First-principles data

When the (111) surface of Pt (Fm-3m) is measured, the work function is 5.7 eV (single crystal, (111) face, photoemission). We ran r2SCAN meta-GGA on the (111) surface of Pt [Fm-3m] and found that its workfunction is 5.75 eV. When BeGa2N2 [P3m1, no. 156] is calculated with r2SCAN meta-GGA, the calculated electronic band gap is 1.64 eV. When a MgPd2As(100) slab [Pnma, no. 62] is calculated with r2SCAN meta-GGA, the surface formation energy is 0.80 J m-2. When NaMn2Si2Te6 [P-31c, no. 163] is calculated with r2SCAN meta-GGA, the density ρ is 5.19 g cm⁻³, the decomposition energy (negative if stable) is 76 meV atom⁻¹, the cohesive energy (E_coh) is 3.15 eV atom⁻¹ and the electronic density of states at the Fermi level N(EF) is 0.30 per eV per atom. We ran r2SCAN meta-GGA on a Na2Sr4(O2)5(20-3) slab [C2/m, no. 12] and found that its ionization energy is 4.53 eV. When Y4Mg4ON2Se5BrF [P-1, no. 2] is calculated with r²SCAN+rVV10, the incompressibility is 81 GPa. When a Sc5Se6S2(20-1) slab [P21, no. 4] is calculated with r2SCAN meta-GGA, the workfunction is 5.91 eV. When Sc12Ga3SbO24 [R3, no. 146] is calculated with HSE06 hybrid DFT, the V/N is 11.7 Å^3/atom. When HgAl4 [Pmmn, no. 59] is calculated with r2SCAN meta-GGA, the density ρ is 5.73 g cm⁻³, the decomposition energy (negative if stable) is 48 meV atom⁻¹, the cohesive energy (E_coh) is 2.92 eV atom⁻¹ and the electronic density of states at the Fermi level N(EF) is 0.37 per eV per atom. When TiSn6O8 [F-43m] is calculated with r2SCAN meta-GGA, the high-frequency dielectric constant ε∞ (r2SCAN) is 5.08. We ran r²SCAN+D4 on BiMoO4Cl [C2/m] and found that its V/N is 16.1 Å^3/atom. We ran r2SCAN meta-GGA on ScAl6BC6 [R-3m] and found that its shear modulus is 86 GPa and its tensile modulus is 221 GPa. We ran r2SCAN meta-GGA on a GdRu2Si(150) slab [Cmcm, no. 63] and found that its surface formation energy is 1.68 J m-2. We ran r2SCAN meta-GGA on MnCoNiGa [P4/nmm, no. 129] and found that its V/N is 11.8 Å^3/atom. When ordered Ba0.5Sr0.5ZrNbGeO [P4/nmm, no. 129] is calculated with r2SCAN meta-GGA (remark: the magnetic order is undecided), the net magnetic moment μ is 0.00 μB per atom. When GaTa2Te2 [C2/m, no. 12] is calculated with r2SCAN meta-GGA, the net magnetic moment μ is 0.00 μB per atom.